When diffusion of interstitial Ru in ZnSe (neutral charge state, unpaired electrons: 2) is calculated with RPA+ on r2SCAN's orbitals (remark: this method missed its lab check), the three-dimensional diffusion barrier is 0.81 eV. We ran HSE06 on V(Si)-F(i) in zinc-blende Si0.5Ge0.5 (alloy in an ordered configuration) (remark: v_Si–F_i(+1) can rearrange into a lower defect; F_i(+1) can rearrange into a lower defect; F_i can rearrange into a lower defect) and found that its pairing energy for V(Si)^× + F(i)^• -> (V(Si)–F(i))^• (> 0 is attractive) is 1.65 eV.